Calculated properties

Task: estimate the r2SCAN meta-GGA result for an O atom (bonded to 4 In at 2.15 to 2.33 Å) in In₂O₃ (amorphous) (defect-free, quenched sample 5) (remark: such values missed their lab check; a learned potential made the glass).
Answer: ¹⁷O NMR quadrupolar coupling parameter C_Q -2.00 MHz and EFG asymmetry parameter η 0.78